Computed values

Formula	Space group	Theory	Position of the strongest Raman peak [cm^-1]	Percentage of the total Raman spectral area in the strongest line	Raman efficiency (strongest line) [×10⁻⁹ per cm per sr]	Raman efficiency summed over all modes [×10⁻⁹ per cm per sr]	⟨ε$_∞$⟩
BaAl$_4$O$_7$	Pnma	DFT-r2SCAN	54	17	19	110	2.79